MACE-MPA-0 (machine-learned potential) gives potassium manganese chloride in Pm-3m ((111)-plane biaxial strain: -3%) a strain energy per atom of 9.550 meV/atom and an average of the two in-plane principal stresses (tension taken as positive) of -2.023 GPa.
PET-OMAD-S (machine-learned potential) predicts that PbScAuSe3 (lead scandium gold selenide) in P21/m (remark: doubtful: it relaxed to a cell whose proportions differ from the given one's by over 8%) has a modulus of rigidity (Hill average) of 20.25 GPa, a Hill Young's modulus E_H of 52.26 GPa, a ν (Hill average) of 0.290, a longitudinal sound velocity v_l (polycrystalline) of 2.905 km/s, a transverse acoustic velocity v_T in polycrystalline form of 1.580 km/s and a Θ_D (elastic) of 183.4 K.
PBE0 predicts that LuTaSe4 (lutetium tantalum selenide) in P2/c has a calculated band-gap energy of 1.79 eV.
PBEsol+DMFT predicts that Hf3RuRh2 in P4/mmm has a max. long-lived d moment (PM state) of 0.102 Bohr magnetons, a largest instantaneous d-shell magnetic moment of 1.464 Bohr magnetons and a quasiparticle mass enhancement of 1.075.
r²SCAN+D3(BJ) gives C4H20B4Br2N2O6 in P-1 (under an applied pressure of 3 GPa) (remark: doubtful) an electron band mass of 9.20 m_e.
PBEsol predicts that In3GaAsSb3 in R3m has a B_0 of 47 GPa.
PBEsol+DMFT gives Cu2C3S3 in P-1 a calculated band-gap energy of 0.00 eV.
PBEsol+DMFT predicts that NbRhAuZn in I-4m2 has a max. long-lived d moment (PM state) of 0.377 Bohr magnetons, a largest instantaneous d-shell magnetic moment of 1.779 Bohr magnetons and a quasiparticle mass enhancement of 1.277.
HSE06+D3 gives C4H20Cl6Ir2O6 in P-1 a longest Ir–neighbour distance in the first coordination sphere of 2.621 Å.
PBEsol predicts that intermetallic CrPd9Ag2 in P4/mmm (spins antiparallel between neighbouring (110) planes) has a mean atomic volume of 14.7 A^3/atom.
PBEsol+D3 predicts that SrAl2P2 (strontium aluminum phosphide) in P63/mmc has an elastic stiffness coefficient c44 of 41.81 GPa, a ν (Hill average) of 0.236, a longitudinal sound velocity v_l (polycrystalline) of 6.482 km/s, a transverse acoustic velocity v_T in polycrystalline form of 3.812 km/s and a Θ_D (elastic) of 448.6 K.
r²SCAN gives Ta2MnSe4 (tantalum manganese selenide) in C2/m (ferromagnetic alignment) a density of states N(E) averaged over approximately E_F ± 0.4 eV of 0.293 states/eV per atom, a spin polarisation of the electronic states near the Fermi level of 15.37 % and a highest spin magnetic moment among all atomic sites of 4.302 Bohr magnetons.
r²SCAN gives La4Pd3Rh in P-1 (-2% biaxial strain in the (001) plane) a longest La–neighbour distance in the first coordination sphere of 3.405 Å and an ε_⊥ (normal to the (001) plane) of 2.593 %.
r²SCAN predicts that Nb5Ge3 (niobium germanide) in I4/mcm (under an applied pressure of 10 GPa) has a density of states N(E) averaged over approximately E_F ± 0.4 eV of 0.395 states/eV per atom.
r²SCAN gives intermetallic Pd4AgAu2 in C2 (C2 ordering) a ρ_calc of 13.75 g/cc, an average nearest-neighbour interatomic distance of 2.808 Å, a lattice constant a of 4.896 Å, a cell length b of 19.87 Å, a lattice parameter c of 4.895 Å and a conventional unit cell angle β of 109.8 deg.
WC predicts that Ba2CrNbO6 (barium chromium niobium oxide) in Fm-3m (+1.6% [111] uniaxial strain) (remark: not the ground state) has a magnetization M of 0.30 μB/atom.
HSE06 predicts that Zn5CdGeO8 in Immm (on the lattice of Zn5CdSnO8) has an absorption edge at α = 10 μm⁻¹ of 4.393 eV, a R at 589 nm of 10.62 %, an optical constant n at 589 nm of 1.967, an Im(ñ) at 589 nm of 0.000, an optical constant n at 193 nm of 2.195 and an Im(ñ) at 193 nm of 0.502.
r²SCAN predicts that MgTl2CdF6 (magnesium thallium cadmium fluoride) in P4/mmm (under an applied pressure of 6 GPa) has an electron band mass of 0.45 m_e.
PBEsol predicts that Ga2B2N3P in R3m (remark: doubtful) has an electron band mass of 0.40 m_e.
AK13 gives Cd2Zn2SeTe3 in P-4m2 an electron band mass of 0.17 m_e.
PBEsol predicts that Mn3Fe3Pt2Ni2 in P4mm has a density of states N(E) averaged over approximately E_F ± 0.2 eV of 0.803 states/eV per atom, a spin polarisation of the electronic states near the Fermi level of -3.71 % and a highest spin magnetic moment among all atomic sites of 3.519 Bohr magnetons.
PBEsol predicts that trilithium arsenate in P-43n has a calculated band-gap energy of 3.86 eV.
r²SCAN+D3(BJ) gives Li2GeSe3 in Cc (remark: doubtful: it includes the strain energy of another functional's geometry) a heat of formation of -0.90 eV per atom.
r²SCAN+SOC predicts that Pb2ErNbO6 (lead erbium niobium oxide) in Fm-3m has a magnetization M of 0.30 μB/atom.
HSE06+D3(BJ) predicts that ZrP2O6H2 in P-3m1 (on the lattice of ZrP2O6F2) has a calculated band-gap energy of 6.19 eV.
r²SCAN predicts that intermetallic Mg4Zr4NiPd7 in Cm has a ρ_calc of 7.474 g/cc, an average nearest-neighbour interatomic distance of 2.672 Å, a lattice constant a of 18.58 Å, a cell length b of 4.373 Å, a lattice parameter c of 7.573 Å and a conventional unit cell angle β of 113.9 deg.
PBEsol predicts that LaAu3As2 (lanthanum gold arsenide) in C2/m has a lattice constant a of 16.10 Å, a cell length b of 4.410 Å, a lattice parameter c of 7.782 Å, a ρ_calc of 11.70 g/cc, an average nearest-neighbour interatomic distance of 2.620 Å and a conventional unit cell angle β of 115.3 deg.
PBEsol predicts that intermetallic Mn2Fe3Ni2 in I4mm (remark: doubtful; without LO-TO splitting) has an ω_max(Γ) of 318 cm^-1.
SCAN0 predicts that Ba3In2O6 (barium indium oxide) in I4/mmm ((001)-plane biaxial strain: -0.8%) has an absorption edge at α = 10 μm⁻¹ of 3.972 eV, an optical constant n at 589 nm of 1.936, an Im(ñ) at 589 nm of 0.000, an optical constant n at 193 nm of 2.200 and an Im(ñ) at 193 nm of 0.335.
PET-OMAD-S (machine-learned potential) predicts that intermetallic CaPd5AlGa in Cmcm has a heat of formation of -0.74 eV per atom.
TM predicts that In3GaP3Sb in Cm (uniaxially strained by +3% along [010], zero transverse strain) has a calculated band-gap energy of 0.00 eV.
r²SCAN gives intermetallic Ca3Ni8In in R3m (under an applied pressure of 20 GPa) a volume change of -12.28 %.